DFT results

| Formula | System | Functional | Remark | Hf 4f7/2 core-electron binding energy (CEBE) from the adsorbate-free substrate's vacuum level on a scale anchored to one measured line [eV] |
|---|---|---|---|---|
| hydroxylated monoclinic HfO2(-111), with 2.3 terminal OH and 2.3 bridging OH per nm² | surface Hf atom (bonded to 6 O, and to S of the adsorbate; 1.8 Å below the adsorbate-free surface's top heavy atom) beside intact adsorbed HexSH, coverage 0.76 per nm² | r2SCAN ΔSCF on r2SCAN+rVV10 geometries | its lab check passed, but had no case like this; its calibration, in a metal, may not carry over; less sure for a transition metal in a compound | 21.40 |